formula	space group	system	method	result
C15 ZrMo2	Fd-3m	+0.8% biaxial strain in the (001) plane	PBEsol	density of states within about 0.2 eV of the Fermi level 0.551 states/eV per atom; energy relative to the unstrained cell 1.776 meV/atom; mean in-plane stress, positive in tension 1.914 GPa
ordered Ga0.5In0.5Sb	C2/m	-	r²SCAN	density of states within about 0.2 eV of the Fermi level 0.363 states/eV per atom; mean Fermi velocity 10.60 10⁵ m/s
NdFeNi4	P-6m2	-3.6% [0001] uniaxial strain, lateral dimensions fixed	PBEsol	density of states within about 0.2 eV of the Fermi level 3.053 states/eV per atom; spin polarisation near the Fermi level 51.51 %; largest spin moment on one atom 2.820 μB; energy relative to the unstrained cell 17.55 meV/atom; uniaxial stress, positive in tension -12.03 GPa
NiCuAl2	P2/m	+1% biaxial strain in the (001) plane, other dimensions held	PBE	density of states within about 0.2 eV of the Fermi level 0.368 states/eV per atom; mean Fermi velocity 6.621 10⁵ m/s
Ni2GeSi	Pmc21	+3% uniaxial strain along [100]	PBEsol	density of states within about 0.2 eV of the Fermi level 0.257 states/eV per atom; energy relative to the unstrained cell 3.295 meV/atom; uniaxial stress, positive in tension 2.958 GPa
Cd3Ta	I4/mmm	at 8 GPa	optB88-vdW	density of states within about 0.2 eV of the Fermi level 0.804 states/eV per atom; mean Fermi velocity 3.544 10⁵ m/s
Sc3AuN	Pm-3m	-	LDA	density of states within about 0.2 eV of the Fermi level 1.315 states/eV per atom; shear modulus (Hill average) 61.02 GPa; Young's modulus (Hill average) 159.8 GPa; elastic constant C11 219.7 GPa; elastic constant C12 99.98 GPa; elastic constant C44 61.80 GPa
MnFeCo2	Cmm2	-	r²SCAN	density of states within about 0.2 eV of the Fermi level 0.685 states/eV per atom; spin polarisation near the Fermi level -15.93 %; largest spin moment on one atom 2.952 μB